Simulation summary

r²SCAN predicts that heavily doped BAs (F-43m) with 1.56% substitution of As by Ge ([Ge] = 5.7×10²⁰ cm⁻³) (periodic array of neutral dopants, at the undoped r2SCAN lattice, no spin-orbit coupling) (remark: not checked against measurements) has a hole Fermi energy measured down from the top of the valence band of 0.245 eV and a depth of the Fermi level below the CBM of 1.561 eV.

LAK on r2SCAN geometries predicts that heavily doped AlAs (F-43m) with 1.56% substitution of Al by Be ([Be] = 3.4×10²⁰ cm⁻³) (periodic array of neutral dopants, at the undoped r2SCAN lattice, no spin-orbit coupling) (remark: not checked against measurements) has an EV − EF (undoped host with the same number of holes in jellium) of 0.092 eV.

LAK on r2SCAN+rVV10 geometries gives γ-InSe (R3m) with Cd on 2% of the In sites (3.4×10²⁰ cm⁻³) (bulk layered crystal, periodic array of neutral dopants, site beside 3 Se and 1 In (in its layer's upper half, along z), at the undoped r2SCAN+rVV10 lattice, site symmetry 3m, no spin-orbit coupling) (remark: not checked against measurements; another form is close in energy, and other methods may prefer it) a Fermi level depth below the valence band maximum (undoped host, rigid-band approximation, same hole concentration) of 0.237 eV and a N(EF) of the undoped host with rigid bands at the same hole concentration of 2.4e+21 per eV per cm³.

TASK on r2SCAN geometries predicts that 3C-SiC (F-43m) with B on 1.56% of the Si sites (7.6×10²⁰ cm⁻³) (periodic array of neutral dopants, at the undoped r2SCAN lattice, no spin-orbit coupling) (remark: not checked against measurements) has an EV − EF (undoped host with the same number of holes in jellium) of 0.100 eV.